DFT results

At the r2SCAN level, an added Sn atom in a-Ru$_{70}$Ta$_{30}$ (largest interstitial voids as initial sites, relaxed, arithmetic mean over sites) (remark: a learned potential made the glass) shows a Bader effective charge of Sn at the easiest hop's saddle, positive for electron loss of 0.23 e, a Bader volume of Sn at the saddle point of the lowest-barrier hop of 16.5 Å3, a Sn magnetic moment at the saddle point of the easiest hop of 0 Bohr magnetons and a closest-atom distance from Sn at the transition state of the lowest-barrier diffusion hop of 2.53 Å. According to r2SCAN, an extra Sn atom in PSG with P:Si = 1:8 (for q = 0, averaged over cells with only the lowest-energy site of each counted) (remark: the glass is a bond-switching model) has a q$_{Bader}$(Sn) of 1.48 e and a total spin moment of the cell of 0.0 Bohr magnetons. At the r2SCAN level, N on O's site next to Sn on Hf's site in monoclinic HfO2 [P21/c] (charge +1, on the O site with 3 Hf at 2.04 to 2.14 Å, atom: Sn with 6 O at 2.05 to 2.53 Å and 1 N at 2.11 Å, part of the defect) shows a ground-state Bader charge of Sn of 2.48 e. At the r2SCAN level, diffusion of interstitial tin in SiTi [Pnma, #62] (axes b < c < a) shows a tin Bader net charge in the minimum-energy state of -0.90 e, a m_Sn, lowest-energy state of 0 Bohr magnetons, a ground-state relaxation volume of 28.3 Å3, a shortest Sn-Si distance in the lowest-energy state of 2.55 Å and a shortest Sn-Ti distance in the lowest-energy state of 2.64 Å. At the r2SCAN level, a tin dopant on a nitrogen site (Sn$_\text{N}$) in NW [Pm$\bar{3}$m, #221] shows a Sn Bader charge of 1.31 e, an atomic magnetic moment of tin of 0 Bohr magnetons, a defect relaxation volume of 13.9 Å3, a d$_{min}$(Sn-N) of 2.14 Å and a d$_{min}$(Sn-W) of 2.78 Å. According to r2SCAN, an additional tin atom in an amorphous SiOCN matrix containing 11% hydrogen (charge state 0, averaged over cells) (remark: the glass is a bond-switching model) has a Bader charge of tin (Sn) at the beginning of the diffusion hop of 0.99 e, an initial-state total magnetic moment for migration of 0.0 Bohr magnetons, a distance from Sn to its nearest atom at the start of migration of 1.93 Å and an initial-state strain energy of the glass matrix for migration of 4.39 eV. At the r2SCAN level, (111) cleavage through a layer of substitutional Sn on Cu sites in Cu [Fm$\bar{3}$m, #225] (Γ_Sn = 2.01 nm⁻² (1 per 9 primitive 2D cells), cell charge q = 0, cleavage between atomic planes spaced by 2.06 Å, pre-cleavage state with Sn in the host) shows a Sn Bader charge of 0.38 e, a d$_{min}$(Sn-Cu) of 2.586 Å and a dilation normal to the plane of the sheet of 0.12 Å. At the r2SCAN level, substitutional tin on an tantalum site in a-Ta$_4$N (mean of the per-site values) (remark: a learned potential made the glass) shows a q$_{Bader}$(Sn) of -0.53 e, an atoms-in-molecules (AIM) volume of Sn of 21.2 Å3, a local moment on the Sn atom of 0 Bohr magnetons and a distance between Sn and the closest atom of 2.61 Å. At the r2SCAN level, substitutional tin on an tantalum site in a-Ni$_{50}$Ta$_{50}$ (mean of the per-site values) (remark: a learned potential made the glass) shows a q$_{Bader}$(Sn) of -0.27 e, an atoms-in-molecules (AIM) volume of Sn of 18.5 Å3, a local moment on the Sn atom of 0 Bohr magnetons and a distance between Sn and the closest atom of 2.48 Å. At the r2SCAN level, Sn migration by the interstitial mechanism in NbSi2 [P6222] shows a net Bader charge of the Sn atom in the transition state of -0.27 e, a μ(Sn) at the transition state of 0 Bohr magnetons, a defect relaxation volume in the saddle-point configuration of 29.5 Å3, a shortest Sn-Si interatomic distance at the saddle point of 2.45 Å and a shortest Sn-Nb interatomic distance at the saddle point of 2.62 Å. According to r2SCAN on r2SCAN+rVV10 geometries, a surface Sn atom (bonded to 5 O, and to O of the adsorbate; 1.9 Å below the adsorbate-free surface's top heavy atom) beside the adsorbed product of the step OH* + EtOH → OEt* + H2O on hydroxylated rutile SnO2(110), with 4.7 terminal OH and 4.7 bridging OH per nm² (coverage 0.78 per nm²) (remark: the product may have lower forms) has a Bader charge on Sn in the ground state of 2.55 e and a Bader charge of Sn with the core hole (hole charge included) of 2.86 e.